Calculated properties

- unsupported (-111) nanosheet comprising 5 cationic layers of m-HfO2 (P21/c), bare: r2SCAN+rVV10 (remark: not checked against measurements) mean cation–anion bond length in cation layer 1 (numbered from the surface, average of the two faces) 2.106 Å, mean cation–anion bond length in cation layer 2 (numbered from the surface, average of the two faces) 2.125 Å, mean cation–anion bond length in cation layer 3 (numbered from the surface, average of the two faces) 2.124 Å
- a free-standing (110) film of 8 cation layers cut from polar orthorhombic (Pca21) Hf0.5Zr0.5O2, polar axis c, Hf and Zr in alternate planes, with 4 H2O taken up on each face per 37 Å² cell: r2SCAN+rVV10 (remark: not checked against measurements) mean cation–anion bond length in cation layer 1 (numbered from the surface, average of the two faces) 2.135 Å, mean cation–anion bond length in cation layer 2 (numbered from the surface, average of the two faces) 2.129 Å, mean cation–anion bond length in cation layer 3 (numbered from the surface, average of the two faces) 2.138 Å, mean cation–anion bond length in cation layer 4 (numbered from the surface, average of the two faces) 2.137 Å
- Pca2_1 ZrO2 (101) slab in vacuum (8 cation layers), polar axis c, with 1 × (O replaced by N on the positive face and H⁺ added on the negative face) per 37 Å² cell: r2SCAN+rVV10 (remark: not checked against measurements) mean nearest-neighbor cation–anion distance in cation layer 1 from the polarization's positive face 2.084 Å, mean nearest-neighbor cation–anion distance in cation layer 2 from the polarization's positive face 2.144 Å, mean nearest-neighbor cation–anion distance in cation layer 3 from the polarization's positive face 2.152 Å, mean nearest-neighbor cation–anion distance in cation layer 4 from the polarization's positive face 2.145 Å, mean nearest-neighbor cation–anion distance in cation layer 5 from the polarization's positive face 2.147 Å, mean nearest-neighbor cation–anion distance in cation layer 6 from the polarization's positive face 2.147 Å